Task: estimate the r²SCAN result for a sodium–hydrogen defect pair (Na<sub>Zn</sub>–H<sub>i</sub>) in wurtzite ZnO (#186) (charge 0, Cs symmetry, local vibrational mode: the 2nd highest of 4, a bend or wag of H across its bond to O).
Answer: harmonic frequency shift on replacing the defect's hydrogen with deuterium -241.5 cm⁻¹ and harmonic frequency ratio r = ω(H)/ω(D) for deuterium substitution of the defect's hydrogen 1.377

Task: estimate the r2SCAN+rVV10 on rev-vdW-DF2 geometries result for an ordered monolayer of the phosphonic acid C11H25O3P (R-PO(OH)2 → RPO3H* + H*, R = undecyl, H* on a surface anion) on bare α-Al2O3(0001) (5.11 molecules per nm², 1 per cell) (remark: this kind of calculation missed its lab check; such changes were mostly too negative; protons moved, so the layer isn't quite the equation's product; includes a rearrangement of the surface).
Answer: work function change upon coating (vacuum level shift, no band bending) 0.00 eV

Task: estimate the ωB97M-V//PBE0-D3(BJ) result for the gas-phase reaction PH3 + H2O → PH2(OH) + H2 (remark: not checked against measurements).
Answer: enthalpy change of the reaction at 298 K 30.5 kJ mol⁻¹, reaction free energy at 298 K and 1 bar 36 kJ mol⁻¹, reaction free energy at 500 K and 1 bar 39 kJ mol⁻¹ and reaction free energy at 700 K and 1 bar 41 kJ mol⁻¹

Task: estimate the r2SCAN+rVV10 result for wz-AlN with a cation-site Sc concentration of 25% ((0001)-oriented film at +1% biaxial strain, single Al<sub>36</sub>Sc<sub>12</sub>N<sub>48</sub> special quasirandom structure, monodomain) (remark: not checked against measurements).
Answer: elastic stiffness coefficient c11 (Voigt notation) 322 GPa, elastic stiffness coefficient c12 (Voigt notation) 141 GPa, elastic stiffness coefficient c13 (Voigt notation) 128 GPa, elastic stiffness coefficient c33 (Voigt notation) 224 GPa and elastic stiffness coefficient c44 (Voigt notation) 113 GPa

Q: What does HSE06 give for a Ga dangling bond (backed by two As and one O) near the interface of Al2O3 on cation-terminated In0.5Ga0.5As(001) (0.5 Å into the In0.5Ga0.5As from interface 2, the lower cation-terminated (001) face of In0.5Ga0.5As against Al2O3, total charge 0, reaction: Ga-H + H2O → Ga-OH + H2) (remark: one path at one site in one model; an end point may not be fully relaxed; not checked against measurements)?
A: The IS energy vs. isolated neutral passivated site + H<sub>2</sub>O(g) is -0.27 eV.

Q: What does optB86b-vdW on r2SCAN geometries give for dissolved Al in Ta4N3 (I4/mmm) (an ordered alloy, rich limits set by the pure elements or spontaneous vacancies, ignoring other compounds) (remark: the same calculation in r2SCAN missed its lab check)?
A: The activation energy for Ta-vacancy-mediated diffusion at equilibrium under Ta-rich conditions, referenced to the most stable site is 4.41 eV and the equilibrium activation energy for diffusion by the Ta vacancy mechanism, relative to its most stable site (N-rich limit) is 3.62 eV.

Q: What does r2SCAN + Boltzmann transport give for D8m Mo<sub>5</sub>Si<sub>3</sub> (remark: this method missed its lab check; the mean free path is too short for Boltzmann transport to be reliable)?
A: The ρ<sub>a</sub>(673 K), phonon-limited is 100 micro-ohm cm, the ρ<sub>c</sub>(673 K), phonon-limited is 116 micro-ohm cm and the ρ<sub>ph</sub>,avg at 673 K (average over directions) is 105 micro-ohm cm.

Q: What does DD-PBE0 give for Cl on O's site in amorphous In-Ga-Zn oxide (In:Ga:Zn = 1:1:2) (remark: a learned potential made the glass; not checked against measurements)?
A: The width (standard deviation) of the distribution over sites of V_O filling energies (from half a molecule of Cl<sub>2</sub>, charge going from +2 to +1, E<sub>F</sub> = E<sub>CBM</sub>) is 0.69 eV.

Q: What does LDA give for wz-AlN with a cation-site Gd concentration of 25% (cell and ions relaxed to zero stress, one Al<sub>36</sub>Gd<sub>12</sub>N<sub>48</sub> SQS cell, single ferroelectric domain) (remark: the same calculation in r2SCAN+rVV10 missed its lab check)?
A: The piezoelectric charge constant d33 is 12.4 pm/V, the piezoelectric charge constant d31 is -5.6 pm/V, the piezoelectric charge constant d15 is -6.1 pm/V and the clamped-film piezoelectric coefficient d33,f along c is 7.28 pm/V.

Task: estimate the PBEsol on HSE06 geometries result for a vacancy of Mg next to a vacancy of O in MgO (Fm-3m) (charge -1, spin 1/2, about C4v symmetry, nucleus: O with 6 Mg at 2.09 to 2.14 Å, 2.09 Å from the atom with the most spin, mean of 4 alike).
Answer: ¹⁷O A<sub>iso</sub> -22.6 MHz, anisotropic part b of the ¹⁷O hyperfine interaction (A∥ = a<sub>iso</sub> + 2b) -3.38 MHz, nuclear quadrupole coupling constant of ¹⁷O -0.48 MHz and spin-up minus spin-down electron count in the atom's Voronoi cell 0.025 electrons

Q: What does rev-vdW-DF2 give for the surface step SiH<sub>2</sub>(ads) → SiH(ads) + H(ads) on CsCl-structured RuSi(110) with mixed Ru/Si termination?
A: The Si-H bond length in the transition state (breaking bond) is 3.46 Å, the TS imaginary mode frequency with a frozen slab (absolute value) is 500 cm⁻¹, the net adsorbate charge at the transition state from Bader analysis is 0.27 e and the zero-point vibrational energy correction to the forward reaction barrier is -0.10 eV.

Task: estimate the r2SCAN-D4//ωB97X-D3(BJ) result for the gas-phase dissociative electron attachment e⁻ + InH(OH) → In(OH) + H⁻ (remark: not checked against measurements).
Answer: thermochemical threshold at 0 K 0.34 eV

Q: What does transition-state theory on rev-vdW-DF2//r2SCAN+rVV10 give for the reaction [C4H9S]* + Hf(NMe2)4 → NMe2* + [C4H9S]Hf(NMe2)3 (Hf(NMe2)4 = tetrakis(dimethylamido)hafnium) at a full inhibitor layer of butanethiol (bound by BuSH → C4H9S* + ½ H2; 5.9 per nm²) on Mo (110), bare (A = 1.54 nm², P = 10 Pa) (remark: not checked against measurements; an inhibitor lifts off the surface, over an unknown barrier; from a constrained structure, not a true saddle; the final products' energy is unknown; with estimated vibrations)?
A: The log10 of the net turnover frequency in s⁻¹ at 150 °C, neglecting competing reactions is -81.4, the log10 of the net turnover frequency in s⁻¹ at 250 °C, neglecting competing reactions is -67.0 and the log10 of the net turnover frequency in s⁻¹ at 350 °C, neglecting competing reactions is -57.2.

Q: What does transition-state theory on r2SCAN+rVV10 give for the reaction C3H9Si* + H2 → C3H10Si + H* at a full inhibitor layer of (dimethylamino)trimethylsilane (bound by SiMe3(NMe2) + H* → SiC3H9* + C2H7N; 3.9 per nm²) on amorphous Ta<sub>2</sub>O<sub>5</sub> with 4.7 OH per 100 Å² of surface (A = 1.27 nm², P = 10 Pa) (remark: this method missed its lab check on layers' densities and losses; one patch of a glass that a learned potential made; the loss may only thin the layer; the slab has a lower form; with estimated vibrations)?
A: The log10 of the net turnover frequency in s⁻¹ at 150 °C, neglecting competing reactions is -25.4, the log10 of the net turnover frequency in s⁻¹ at 250 °C, neglecting competing reactions is -20.1, the log10 of the net turnover frequency in s⁻¹ at 350 °C, neglecting competing reactions is -16.5 and the log10 of the net turnover frequency in s⁻¹ at 450 °C, neglecting competing reactions is -13.9.

Q: What does rev-vdW-DF2//r2SCAN+rVV10 give for the etch step (*Si)(*SiH)2Si(OH) + H2O(g) + H2O(g) → (*SiH)2Si(OH)2 + *SiH + H2O(g) (H2O breaking the Si-Si back bond, with a second H2O as the proton's relay) on (110)-oriented silicon in which every top surface atom carries one H atom (1.25 nm² surface cell) (remark: not checked against measurements)?
A: The energy change on co-adsorbing the two unreacted molecules (negative means bound) is -0.78 eV, the ΔE<sub>rxn</sub> with reactants and products at infinite separation is -0.44 eV, the energy of reaction from infinitely separated reactants to surface-bound products prior to desorption is -0.89 eV and the desorption energy of the gas-phase product is 0.44 eV.

Task: estimate the HSE06-D3(BJ)//r2SCAN+rVV10 result for the reaction [C2H3O2]* + Ru(EtCp)(NC4H4) → EtCp* + [C2H3O2]Ru(NC4H4) (Ru(EtCp)(NC4H4) = (ethylcyclopentadienyl)(pyrrolyl)ruthenium) at a full inhibitor layer of acetic acid (bound by AcOH + OH* → C2H3O2* + H2O; 3.4 per nm²), less one molecule per cell, on amorphous SiO<sub>2</sub> with 4.1 OH per 100 Å² of surface (1.45 nm² supercell) (remark: not checked against measurements; one patch of a glass that a learned potential made; the slab has a lower form).
Answer: reaction energy with the products still adsorbed, referenced to the separated reactants 1.56 eV and reaction energy between isolated reactants and isolated products 2.92 eV

Q: What does r²SCAN give for a tungsten–vacancy defect pair (W<sub>In</sub>–Vac<sub>In</sub>) in monoclinic InGaZnO<sub>4</sub> (#10) (ordered cations, ground-state configuration in each charge state) (remark: the supercell may bias an open shell's anisotropy; not checked against measurements)?
A: The strain derivative of the defect formation energy, dE_f/dε, for biaxial tension in the (001) plane, q = -1, E<sub>F</sub> at the VBM is 91 meV/% and the strain derivative of the defect formation energy under uniaxial tension along [100], charge state -1, Fermi level at the VBM is 22 meV/%.

Q: What does r²SCAN give for the 14 Ga atoms in amorphous In-Ga-Zn-O (In:Ga:Zn = 3:1:1) (quenched sample no. 4, free of defects) (remark: not checked against measurements; a learned potential made the glass)?
A: The mean initial-state Ga 1s BE shift of the 12 atoms with 4 O nearest neighbors (vs. the overall Ga mean) is 0.04 eV.

Task: estimate the ωB97M-V//ωB97X-D3(BJ) result for gaseous Y(EtCp)2 (name: bis(ethylcyclopentadienyl)yttrium).
Answer: Y 5s AO contribution to the ionized MO (vertical ionization) 50 %, Y 4d AO contribution to the ionized MO (vertical ionization) 34 %, C 2p AO contribution to the ionized MO (vertical ionization) 5 %, fraction of the vertically ionized orbital outside the occupied free-atom shells 11 % and root-mean-square orbital radius r<sub>rms</sub> of the electron removed by vertical ionization 2.1 Å

Task: estimate the r2SCAN+rVV10 result for Yb in place of Ga at the 180° domain wall on (10-10) in wurtzite GaN (the zigzag inversion boundary IDB*, charge 0, one defect per 99 Å² of wall) (remark: not checked against measurements).
Answer: defect binding energy at the domain wall, where positive values favor binding 0.112 eV and magnitude of the energy change of the defect from one domain to the other 0.000 eV

Q: What does ωB97M-V//ωB97X-D3(BJ) give for the gas-phase dissociation Ru(allyl)Br⁻ → RuBr + allyl⁻ (remark: not checked against measurements; unsure, as CCSD(T) disagrees)?
A: The dissociation energy D_0 is 4.20 eV.

Task: estimate the RPBE result for Si on Ru's site paired with one Ru vacancy in Ru2Si (Pnma) (remark: the same calculation in r2SCAN missed its lab check on diffusion in compounds; a lower path may exist).
Answer: c-axis diffusion activation energy Q, E<sub>f</sub> + E<sub>m</sub>, stoichiometric composition at 300 °C 3.52 eV

Task: estimate the rev-vdW-DF2//r2SCAN+rVV10 result for the ligand transfer F* + AlCl(CH3)2 → Cl* + AlF(CH3)2, which hands Cl to a top Zn atom (originally bonded to 5 F) on ZnF2(110) (1.65 nm² cell) (remark: not checked against measurements; the product has a lower form).
Answer: ΔE (separated reactants → separated products) 0.05 eV and product desorption energy 1.50 eV

Task: estimate the HISS result for DB_Ge (Ge2O back-bond configuration) with added F near the GeO<sub>2</sub>/Ge(001) interface (0.8 angstroms inside the germanium from interface 1) (remark: one site in one model; the site was built around H, so may be tight; a lower structure may be missing; not checked against measurements).
Answer: binding energy of F relative to a free F atom (positive if bound), charge state 0 before and after binding 4.65 eV, binding energy relative to an isolated F atom with the Fermi level at the Ge valence band maximum (positive = bound) 4.58 eV, binding energy E<sub>b</sub> with respect to a free F atom (E<sub>F</sub> at Ge mid-gap, E<sub>b</sub> > 0 if bound) 4.65 eV and binding energy E<sub>b</sub> with respect to a free F atom (E<sub>F</sub> at the Ge CBM, E<sub>b</sub> > 0 if bound) 4.24 eV

Task: estimate the r²SCAN result for an O atom (bonded to 3 Ga; 2.12 Å from the defect) at an O vacancy (charge +2; the missing O was bonded to 2 Ga and 1 Zn; nearest metals Ga at 2.0 Å, Zn at 2.4 Å, Ga at 2.9 Å, Ga at 3.0 Å and Ga at 3.1 Å) in Ga-Zn-O in the amorphous phase (Ga:Zn at. ratio 5:1) (remark: such values missed their lab check; a learned potential made the glass; includes a lasting rearrangement of the glass).
Answer: ¹⁷O NMR quadrupolar coupling parameter C_Q 4.82 MHz and quadrupolar asymmetry parameter η<sub>Q</sub> 0.33

Task: estimate the harmonic transition-state theory on rev-vdW-DF2 result for CHC(O)CHC(C)O(a) → CC(O)CHC(C)O(a) + H(a) on the Rh(211) facet (remark: this method missed its lab check on barriers).
Answer: log10 of the forward rate constant in s⁻¹ at 200 °C 9.0, log10 of the forward rate constant in s⁻¹ at 300 °C 9.8, log10 of the forward rate constant in s⁻¹ at 400 °C 10.4 and log10 of the reverse rate coefficient in s⁻¹ per surface site at 300 °C, for unit coverages of the reacting species 3.8

Task: estimate the ωB97M-V/C-PCM//B3LYP-D4 result for the bond-cleaving attack of F⁻ in water on the Hf–N bond of Hf(OH)<sub>3</sub>-NH<sub>2</sub> (a model cluster for an oxidized Hf nitride surface) (3 added explicit waters, c(etchant) = 1 mol/L, via initial addition of the new group to the metal) (remark: this method missed its lab check; the change with temperature is unreliable; the metal has fewer neighbors than in many solids, so may react far more easily than its film; the metal may hold too few waters; ωB97M-V's barriers on metals are below measured ones).
Answer: log₁₀(k<sub>TST</sub>/s⁻¹) per bond (80 °C, [etchant] = 1 M) 4.9

Task: estimate the rev-vdW-DF2 result for a bilayer of GaSe-type Ga2SSe (Se-Ga-Ga-S from the bottom) on H-MoTe2 in AbA CaaC stacking (stacking written from the bottom layer up, anion sites capitalized, lattice mismatch fully accommodated by strain) (remark: not checked against measurements; sensitive to the choice of valence shells).
Answer: energy relative to AbA BccB stacking 8.93 meV per unit cell and interlayer gap Δz between the interfacial atomic planes 3.385 Å

Task: estimate the HSE06 result for an oxygen–strontium divacancy (Vac<sub>O</sub>–Vac<sub>Sr</sub>) in antiferrodistortive SrTiO<sub>3</sub> (charge +1, spin 1/2, on the O site with 4 Sr and 2 Ti at a mean 2.49 Å, about C1 symmetry, nucleus: O with 2 Ti at 1.87 to 1.94 Å and 3 Sr at 2.77 to 2.84 Å, 2.68 Å from the atom with the most spin) (remark: this charge is never the stable one; some of the distortion may be the host's own).
Answer: smallest-magnitude principal value of the ¹⁷O hyperfine tensor 0.37 MHz, principal component of A(¹⁷O) with the second-largest magnitude 1.10 MHz, ¹⁷O HFC principal value A<sub>ii</sub> (greatest in magnitude) -6.31 MHz and core correction A<sub>1c</sub> to the ¹⁷O Fermi-contact hyperfine coupling 1.75 MHz

Q: What does r2SCAN + SOC give for hexagonal YMgGa (#189) (cell and coordinates from the r²SCAN meta-GGA)?
A: The product of bulk resistivity and electron mean free path for current along a, with constant mean free path is 175 ×10⁻¹⁶ Ω m², the product of bulk resistivity and electron mean free path for current along c, with constant mean free path is 58.6 ×10⁻¹⁶ Ω m² and the resistivity times electron mean free path (same λ for all states, from the directional mean of the conductivity) is 105 ×10⁻¹⁶ Ω m².

Task: estimate the PBEsol on rescaled r2SCAN geometries result for a free-standing 1.42 nm thick (111) film of Al3Sc (Pm-3m) (6 atomic layers, 300 K, current along [10-1]) (remark: not checked against measurements).
Answer: ballistic Landauer conductance per width 6.82 G₀/nm, Sharvin conductance per unit area 0.375 ×10¹⁵ S/m², ratio of ballistic conductance per cross-sectional area to that of the bulk 0.650 and conductivity ratio σ/σ<sub>bulk</sub> assuming equal, constant relaxation times 0.385

Q: What does r2SCAN + a Boltzmann size-effect model give for ZrSi2 (Cmcm) ((011) top surface, current in that plane and perpendicular to [100], single crystal with fully diffuse surfaces) (remark: not checked against measurements; its bulk resistivity comes from a calculation that missed its lab check)?
A: The electrical resistivity at T = 295 K for a square cross-section interconnect line with 5 nm width is 118 micro-ohm cm, the electrical resistivity at T = 295 K for a square cross-section interconnect line with 10 nm width is 75.1 micro-ohm cm and the electrical resistivity at T = 295 K for a square cross-section interconnect line with 20 nm width is 53.3 micro-ohm cm.